Simulation summary

Ag3VTe4 (space group P-43m), Se substituting for Te, 1 in 16
functional: PET-MAD-S 1.6+D3(BJ) (machine-learned potential)
substitution energy: -0.43 eV

LaLuTa2N4O2 (space group Fmm2)
functional: r2SCAN
formation energy: -2.16 eV per atom

Y2RuNi3Ga4 (space group P-4m2), Ga-site Zn (site 2 of 3), 1 of 16 replaced
functional: HSE06
substitution energy: 0.70 eV

LaPtGe3 (space group I4mm)
functional: r2SCAN+SOC
density of states within about 0.2 eV of the Fermi level: 0.249 states/eV per atom

TiSe2 (space group R-3m), nanosheet, 1L
functional: r2SCAN+D3(BJ)
formation energy: -1.21 eV per atom

BaInAlTe4 (space group P4/nbm)
functional: r2SCAN
formation energy: -1.04 eV per atom

BaSrMg4 (space group F-43m), neutral Sr self-interstitial, 24-atom supercell, referenced to the pure elements
functional: SCAN+rVV10
remark: doubtful: it includes the strain energy of another functional's geometry
formation energy: 2.22 eV

TiMo8 (space group C2/m), (100) surface, 6.0 Å film
functional: r2SCAN
surface energy: 3.33 J/m²

Pt3Ni4 (space group Immm), (010) facet, 5.4 Å thick film
functional: WC
remark: doubtful: it includes the strain energy of another functional's geometry
surface energy: 2.71 J/m²

IrRhAu4Zn10 (space group Cmmm)
functional: SCAN+rVV10
remark: doubtful: it includes the strain energy of another functional's geometry
formation energy: -0.25 eV per atom

In3PSb2 (space group P-3m1), (11-20) facet, 8.0 Å thick film
functional: HISS
work function: 4.71 eV

AgPb2ClBr4 (space group C2/m), Pb-site In, 1 of 6 replaced
functional: SCAN+rVV10
net spin moment of the cell: 1 μB
largest spin moment on one atom: 0.327 μB